Computed values

compound, symmetry, system, theory, theoretical maximum gap around the Fermi energy [eV], theoretical E_LUMO − E_HOMO [eV]
thortveitite-type Sc2Si2O7, -, "Si-site Ru (Ru_Si), 1 in 8", DFT-HSE06, 2.947, 2.947
tetragonal BeCdHg6Se8, P-42m, "neutral Se vacancy (V_Se) (next to 1 Cd and 3 Hg), 32-atom cell", DFT-HSE06, 1.106, 1.106